First-principles data

1. thortveitite-type In2Ge2O7, substitutional rhodium on the germanium site (Rh_{Ge}), site fraction 1/8: LDA (remark: doubtful) calculated largest energy gap near the Fermi level 0.991 eV [measured: undoped In2Ge2O7 (C2/m): band gap 4.43 eV]
2. Ti4TaNbP2 [Amm2]: N12 cell volume per atom 14.9 A^3/atom
3. trigonal La3RhPt2In3 [P31m, #157], substitutional tin on the indium site (Sn_{In}), site fraction 1/9: r2SCAN DOS within ~0.4 eV of EF 0.658 states/eV per atom
4. trigonal Ba3Ta2TiO9 [P-3m1, #164]: r2SCAN cell length a 5.751 Å, lattice parameter c 7.049 Å
5. tetragonal TiPt9Pd2 [P4/mmm, #123], substitutional cadmium on the palladium site (Cd_{Pd}), site fraction 1/4: r2SCAN DOS within ~0.4 eV of EF 0.953 states/eV per atom
6. tetragonal Fe5PtPd3Ni(110) surface [P4mm, #99], 5.6 Å slab: r2SCAN E_vac − EF 4.60 eV
7. monoclinic Mg2Cd4SSe5 [Pm, #6], neutral selenium vacancy (V_{Se}) (site 5 of 5), 48-atom simulation cell, with respect to the elemental phases: LDA (remark: doubtful: it includes the strain energy of another functional's geometry) E_f 3.65 eV
8. fergusonite LuTaO4 [C2/c, #15]: LAK (remark: doubtful: it includes the strain energy of another functional's geometry) heat of formation -3.62 eV atom⁻¹
9. InAl3P2As2 [P-4m2]: HSE06 calculated largest energy gap near the Fermi level 1.984 eV, calculated ε(lowest unoccupied) − ε(highest occupied) 1.984 eV
10. cubic YbP [Fm-3m, #225]: mBEEF DOS within ~0.4 eV of EF 0.059 states/eV per atom
11. tetragonal LaNb2Al4 [I4/mmm, #139]: PBEsol DOS within ~0.4 eV of EF 0.699 states/eV per atom
12. orthorhombic Ag3PSe4 [Pmn21, #31], substitutional beryllium on the phosphorus site (Be_{P}), site fraction 1/4: HSE06 (remark: doubtful: it includes the strain energy of another functional's geometry) substitutional energy 1.28 eV
13. rhombohedral SmTlTe2 [R-3m, #166]: TM magnetic moment 1.30 μB per atom
14. monoclinic HfTiMo2N2 [Pm, #6], neutral hafnium interstitial (Hf_{i}), 24-atom simulation cell, with respect to the elemental phases: r²SCAN+SOC (remark: doubtful: it includes the strain energy of another functional's geometry) E_f 7.21 eV
15. orthorhombic Li9Sb2As [Immm, #71]: PBEsol (remark: doubtful) mean clamped-ion dielectric constant 9.609, orientationally averaged refractive index in the long-wavelength limit 3.100
16. trigonal Hf3TiSe4Te4 [P3m1, #156], substitutional phosphorus on the selenium site (P_{Se}) (site 3 of 4), site fraction 1/12: PET-OMat-S (machine-learned potential) (remark: doubtful: it includes the strain energy of another functional's geometry) substitutional energy 1.31 eV